Ca3V2Si3O12 (Ia-3d): theory against experiment

Density
- calculated, r2SCAN+U: 3.76 g/cm³
- expt.: 3.765 g/cm³ (goldmanite, X-ray)
- expt.: 3.76 g/cm³ (garnet)
- expt.: 3.74 g/cm³ (goldmanite (garnet))